{"compound": "BaCa(SeO₄)₂", "space_group": "R-3, No. 148", "method": "r²SCAN shifted to the HSE06 gap", "onset of direct absorption at 1 per μm [eV]": 6.62, "calculated onset above band gap [eV]": 0.53, "onset of direct absorption at 10 per μm [eV]": 7.07, "direct absorption at 589 nm [per μm]": 0.00, "efficiency of an ideal solar cell 0.5 μm thick by direct absorption [%]": 0.0}
{"compound": "Na₃ThBr₇", "space_group": "Cm, No. 8", "method": "r²SCAN+rVV10 shifted to the HSE06 gap", "onset of direct absorption at 1 per μm [eV]": 4.99, "calculated onset above band gap [eV]": 0.08, "onset of direct absorption at 10 per μm [eV]": 5.11, "direct absorption at 589 nm [per μm]": 0.00, "efficiency of an ideal solar cell 0.5 μm thick by direct absorption [%]": 0.0}
{"compound": "C₅H₅NOS", "space_group": "Pna2₁, No. 33", "method": "r²SCAN+rVV10 shifted to the HSE06 gap", "onset of direct absorption at 1 per μm [eV]": 4.09, "calculated onset above band gap [eV]": 0.13, "onset of direct absorption at 10 per μm [eV]": 4.14, "direct absorption at 589 nm [per μm]": 0.00, "efficiency of an ideal solar cell 0.5 μm thick by direct absorption [%]": 0.0}
{"compound": "Cs₄PdP₂S₈", "space_group": "P-1, No. 2", "method": "r²SCAN+rVV10 shifted to the HSE06 gap", "onset of direct absorption at 1 per μm [eV]": 3.02, "calculated onset above band gap [eV]": 0.14, "onset of direct absorption at 10 per μm [eV]": 3.98, "direct absorption at 589 nm [per μm]": 0.00, "efficiency of an ideal solar cell 0.5 μm thick by direct absorption [%]": 3.3}